PET-MAD-S 1.6 (machine-learned potential) predicts that a neutral magnesium vacancy (next to 10 Mg and 2 Zr) in Mg-Zr-Ni compound Mg14ZrNi (No. 187) (supercell size: 32 atoms, reference: pure elements) has a ΔEf of 1.16 eV.
hybrid DFT (HSE06) predicts that a neutral K vacancy in KBaSb (P31m) (27-atom cell, from the pure elements) (remark: doubtful: it includes the strain energy of another functional's geometry) has a ΔEf of 1.63 eV.
r2SCAN+SOC predicts that neutral interstitial copper in Co-Ag-Cu-Al compound Co2AgCu2Al5 (No. 8) (supercell size: 30 atoms, reference: pure elements) (remark: doubtful: it includes the strain energy of another functional's geometry) has a ΔEf of -0.08 eV.
PET-OMat-S (machine-learned potential) predicts that a neutral tungsten vacancy in Nb-W-Mo compound Nb2WMo3 (No. 65) (supercell size: 36 atoms, reference: pure elements) has a ΔEf of 4.27 eV.
DFT-PBEsol gives a neutral Pd vacancy (site 4 of 4) in Nb2Pd9Bi (P4/mmm) (24-atom cell, from the pure elements) a ΔEf of 1.48 eV.
hybrid DFT (HSE06) gives neutral antisite titanium on the palladium sublattice in Ti2Pd2InSb (titanium palladium indium antimonide) (No. 43) (supercell size: 24 atoms, reference: pure elements) (remark: doubtful: it includes the strain energy of another functional's geometry) a ΔEf of 2.95 eV.
hybrid DFT (HSE06) gives a neutral Ni vacancy in Rh3Ni2 (I4/mmm) (25-atom cell, Ni-rich) (remark: doubtful: it includes the strain energy of another functional's geometry) a ΔEf of 1.54 eV.
r2SCAN+SOC gives neutral antisite silver on the hafnium sublattice in Hf-Pt-Ag compound HfPt6Ag (No. 123) (supercell size: 32 atoms, reference: pure elements) (remark: doubtful: it includes the strain energy of another functional's geometry) a ΔEf of 4.89 eV.
hybrid DFT (HSE06) predicts that neutral antisite indium on the zirconium sublattice in ZrInSb2 (zirconium indium antimonide) (No. 38) (supercell size: 24 atoms, reference: pure elements) (remark: doubtful: it includes the strain energy of another functional's geometry) has a ΔEf of 2.63 eV.
revTPSS predicts that neutral antisite silver on the palladium sublattice in Mg-Rh-Pd-Ag compound Mg4RhPd2Ag (No. 166) (supercell size: 32 atoms, reference: pure elements) (remark: doubtful: it includes the strain energy of another functional's geometry) has a ΔEf of 0.96 eV.
hybrid DFT (HSE06) gives a neutral gallium vacancy in FeCoGaSi (iron cobalt gallium silicide) (No. 216) (supercell size: 32 atoms, reference: pure elements) (remark: doubtful: it includes the strain energy of another functional's geometry) a ΔEf of 0.25 eV.
r2SCAN+rVV10 predicts that a neutral bismuth vacancy in BiNiAsO5 (No. 2) (supercell size: 32 atoms, reference: pure elements) has a ΔEf of 5.57 eV.
DFT-PBEsol gives a neutral oxygen vacancy (2-fold site) in SnSrP2O8 (No. 147) (supercell size: 36 atoms, reference: pure elements) a ΔEf of 3.70 eV.
DFT (r2SCAN) gives a neutral lanthanum vacancy in La2Au4GaSi3 (lanthanum gold gallium silicide) (No. 115) (supercell size: 30 atoms, reference: pure elements) a ΔEf of 4.63 eV.
DFT (r2SCAN) gives neutral antisite magnesium on the yttrium sublattice (12-fold site) in Mg-Y-Sn compound MgYSn2 (No. 121) (supercell size: 32 atoms, reference: pure elements) a ΔEf of 2.42 eV.
SevenNet-l3i5 (machine-learned potential) gives neutral antisite silver on the indium sublattice (site 2 of 2) in NaAgIn2Te4 (sodium silver indium telluride) (No. 82) (supercell size: 32 atoms, reference: pure elements) a ΔEf of 1.08 eV.
DFT (r2SCAN) gives a neutral titanium vacancy (site 1 of 3) in Ti3MoSi4 (titanium molybdenum silicide) (No. 6) (supercell size: 32 atoms, reference: pure elements) a ΔEf of 2.64 eV.
DFT-PBEsol predicts that a neutral Pd vacancy (site 2 of 2) in BaPd3Ge (Imma) (30-atom cell, from the pure elements) has a ΔEf of 1.08 eV.
DFT-PBEsol predicts that a neutral hydrogen interstitial in Ti-Pt compound Ti4Pt3 (No. 148) (28-atom supercell, Ti-rich conditions) has a ΔEf of -0.08 eV.
DFT (r2SCAN) predicts that a neutral O interstitial in Na2AgCl3 (I4/mmm) (30-atom cell, from the pure elements) has a ΔEf of 1.31 eV.
DFT (r2SCAN) predicts that neutral antisite germanium on the cadmium sublattice in Cd2GeSe4 (No. 121) (supercell size: 35 atoms, reference: pure elements) has a ΔEf of 1.96 eV.
DFT (r2SCAN) predicts that neutral antisite indium on the arsenic sublattice (site 7 of 7) in AlIn7PAs7 (No. 25) (supercell size: 32 atoms, reference: pure elements) (remark: doubtful: it includes the strain energy of another functional's geometry) has a ΔEf of 2.36 eV.
DFT (r2SCAN) predicts that a neutral indium vacancy (site 3 of 3) in YSc2In3N6 (yttrium scandium indium nitride) (No. 25) (supercell size: 24 atoms, reference: pure elements) has a ΔEf of 4.68 eV.
SevenNet-l3i5+D3(BJ) (machine-learned potential) gives a neutral boron vacancy (site 1 of 2) in huntite-type Al3NdB4O12 (supercell size: 40 atoms, reference: pure elements) a ΔEf of 10.91 eV.
DFT (r2SCAN) gives a neutral lithium interstitial in Cd6HgSe7 (cadmium mercury selenide) (No. 160) (supercell size: 42 atoms, reference: pure elements) a ΔEf of -0.64 eV.
DFT-PBEsol gives a neutral helium interstitial in Ta-Nb-Mo compound Ta4NbMo3 (No. 47) (supercell size: 32 atoms, reference: pure elements) a ΔEf of 3.68 eV.
DFT (r2SCAN) gives neutral antisite silver on the gallium sublattice in Ag2GaAlSe4 (silver gallium aluminum selenide) (No. 82) (supercell size: 32 atoms, reference: pure elements) a ΔEf of 2.75 eV.
DFT-PBEsol gives a neutral selenium vacancy in Y6C3Se2 (No. 12) (supercell size: 33 atoms, reference: pure elements) a ΔEf of 4.18 eV.
hybrid DFT (HSE06) gives neutral antisite scandium on the lanthanum sublattice in La-Sc-Pd compound LaScPd6 (No. 123) (supercell size: 32 atoms, reference: pure elements) (remark: doubtful: it includes the strain energy of another functional's geometry) a ΔEf of -0.03 eV.
DFT (r2SCAN) gives a neutral nitrogen vacancy (next to 1 Al, 2 Ga and 1 Sc) in Sc3Ga3Al2N8 (scandium gallium aluminum nitride) (No. 81) (supercell size: 32 atoms, reference: pure elements) a ΔEf of 4.02 eV.
MS-PBEl predicts that neutral interstitial niobium in W3NbS3Se5 (No. 6) (supercell size: 24 atoms, reference: pure elements) (remark: doubtful: it includes the strain energy of another functional's geometry) has a ΔEf of 1.34 eV.
DFT (r2SCAN) gives a neutral cobalt vacancy (8-fold site) in Cr-Co-Ga compound CrCo4Ga3 (No. 123) (supercell size: 32 atoms, reference: pure elements) (remark: doubtful) a ΔEf of 0.19 eV.